Simulation summary

cleavage of the Si–Ge bond by aqueous F⁻ in the SiF3-Ge(GeH3)3 cluster model of SiGe, 3 additional explicit water molecules, 1 M etchant, associative mechanism / ωB97M-V/SMD//B3LYP-D4 (remark: this method missed its lab check) / Eel(INT1, adduct) − Eel(separated reactants): -95.0 kJ mol⁻¹ / ΔE‡_elec (separated reactants → TS2, Si–O bond formation): -80.3 kJ mol⁻¹ / electronic energy of the second intermediate (adduct) relative to the isolated reactants: -101.0 kJ mol⁻¹ / electronic energy ΔE of the third TS (rupture of the Si–Ge bond) measured from the isolated reactants: -73.6 kJ mol⁻¹ / relative electronic energy of intermediate 3 (bond cleaved, new group bound to the central atom) vs. separated reactants: -77.8 kJ mol⁻¹ / ΔE_elec(separated reactants → TS4, H transfer): -72.3 kJ mol⁻¹
aqueous Ga(OH)2(H2O)-AsH2 + H2SO4 reaction (Ga–As cleavage, GaAs cluster model), 1 M pre-complexed etchant, +3 explicit H2O, new metal-ligand bond forms first / ωB97M-V/SMD//B3LYP-D4 (remark: this method missed its lab check; includes the metal's uptake of water; the metal may hold too few waters) / electronic energy of the first intermediate relative to the separated reactants (with the bond whole and no new group other than water on the metal): -92.0 kJ/mol